Computed values

Calculations on a neutral Te vacancy defect (next to 2 Cd and 2 Zn) in orthorhombic CdZn₂Te₃ (#20) (supercell size: 24 atoms) with r²SCAN yield a mean radial shift ⟨Δr⟩ of the defect's first neighbours (negative if inward) of -0.113 angstrom and a maximum change in position of a host atom of 0.882 angstrom.
Calculations on a neutral Mg vacancy defect in monoclinic Mg₂LaCo₉ (#12) (supercell size: 36 atoms) with PBEsol yield a mean radial shift ⟨Δr⟩ of the defect's first neighbours (negative if inward) of -0.014 angstrom and a maximum change in position of a host atom of 0.112 angstrom.
Calculations on a neutral As vacancy (site 4 of 4) in In5Ga3P3As5 (Pmm2) (32-atom cell) with r²SCAN yield a mean radial shift ⟨Δr⟩ of the defect's first neighbours (negative if inward) of -0.232 angstrom and a maximum change in position of a host atom of 0.560 angstrom.
With r2SCAN+D3(BJ), we obtain for a neutral Ga vacancy defect (site 5 of 5) in trigonal In₃Ga₅Se₆S₂ (#156) (supercell size: 48 atoms) a mean radial shift ⟨Δr⟩ of the defect's first neighbours (negative if inward) of -0.581 angstrom and a maximum change in position of a host atom of 1.180 angstrom.
With r2SCAN+D3(BJ), we obtain for a neutral Ca vacancy defect in monoclinic CaOBr (#12) (supercell size: 24 atoms) a mean radial shift ⟨Δr⟩ of the defect's first neighbours (negative if inward) of 0.305 angstrom and a maximum change in position of a host atom of 0.871 angstrom.
With r²SCAN, we obtain for a neutral Y vacancy in Y2CSe (P63/mmc) (32-atom cell) a mean radial shift ⟨Δr⟩ of the defect's first neighbours (negative if inward) of 0.197 angstrom and a maximum change in position of a host atom of 0.197 angstrom.
Calculations on a neutral Nb vacancy defect in monoclinic Nb₂RuSi₂ (#12) (supercell size: 30 atoms) with r²SCAN yield a mean radial shift ⟨Δr⟩ of the defect's first neighbours (negative if inward) of -0.025 angstrom and a maximum change in position of a host atom of 0.195 angstrom.
With PBEsol, we obtain for a neutral Y vacancy defect in tetragonal Y₂IrGa (#123) (supercell size: 32 atoms) a mean radial shift ⟨Δr⟩ of the defect's first neighbours (negative if inward) of -0.160 angstrom and a maximum change in position of a host atom of 1.588 angstrom.
With PBEsol, we obtain for a neutral Fe-on-Al antisite defect (14-fold site) in tetragonal Fe₅Al₄Si (#123) (supercell size: 40 atoms) a mean radial shift ⟨Δr⟩ of the defect's first neighbours (negative if inward) of -0.029 angstrom and a maximum change in position of a host atom of 0.056 angstrom.
Calculations on a neutral Ti vacancy (site 1 of 2) in Ti2Ta2CoAl7 (Imm2) (24-atom cell) with r²SCAN yield a mean radial shift ⟨Δr⟩ of the defect's first neighbours (negative if inward) of -0.026 angstrom and a maximum change in position of a host atom of 0.194 angstrom.
Calculations on a neutral In vacancy defect (next to 1 P and 3 Sb) in monoclinic In₂Al₂PSb₃ (#6) (supercell size: 32 atoms) with r²SCAN yield a mean radial shift ⟨Δr⟩ of the defect's first neighbours (negative if inward) of -0.312 angstrom and a maximum change in position of a host atom of 0.731 angstrom.
Calculations on a neutral C vacancy defect (next to 6 Hf) in orthorhombic Hf₅ZrC₃N₃ (#38) (supercell size: 24 atoms) with r²SCAN yield a mean radial shift ⟨Δr⟩ of the defect's first neighbours (negative if inward) of 0.068 angstrom and a maximum change in position of a host atom of 0.085 angstrom.